Simulation summary

Q: What does r2SCAN meta-GGA give for the (221) surface of Ni5Pt3 [Cmmm] (ending in Ni5Pt3 over Ni5Pt3)?
A: The shift of the outer Pt atoms toward the vacuum, relative to the slab midplane is 0.01 Å and the shift of the outer Ni atoms toward the vacuum, relative to the slab midplane is -0.04 Å.

Q: What does r2SCAN meta-GGA give for the (110) surface of LaMgB3O7 [Cmme] (ending in half a plane of BO over O)?
A: The shift of the outer O atoms toward the vacuum, relative to the slab midplane is -0.96 Å and the shift of the outer B atoms toward the vacuum, relative to the slab midplane is -0.09 Å.

Q: What does r2SCAN meta-GGA give for tetragonal CaYCu4Si4 (103) [P4/mmm, no. 123] (2 Cu termination above 2 Si)?
A: The shift of the outer Cu atoms toward the vacuum, relative to the slab midplane is -0.34 Å.

Q: What does r2SCAN meta-GGA give for the (101) surface of MgB12C2 [Imma] (ending in MgC2 over 4 B)?
A: The shift of the outer Mg atoms toward the vacuum, relative to the slab midplane is 1.08 Å and the shift of the outer C atoms toward the vacuum, relative to the slab midplane is -0.37 Å.